Calculated properties

compound & method & remark & standard deviation over vacancy sites of the energy change per H on trapping H from H₂ gas, charge 0 for the empty and 0 for the filled vacancy, Fermi level at the conduction band minimum (CBM) [eV] & standard deviation over vacancy sites of the energy change per H on trapping H from H₂ gas, charge +2 for the empty and 0 for the filled vacancy, Fermi level at the conduction band minimum (CBM) [eV] \\
\hline
doubly H-occupied O vacancy in a-InGaZnO₄ (quench rate 3×10¹² K/s) & DFT-HSE06 & a learned potential made the glass; not checked against measurements & 0.24 & 0.41 \\
O vacancy holding two H in amorphous In-Ga-Zn oxide (In:Ga:Zn = 1:3:6) & DFT-r2SCAN & a learned potential made the glass; not checked against measurements & 0.23 & 0.26 \\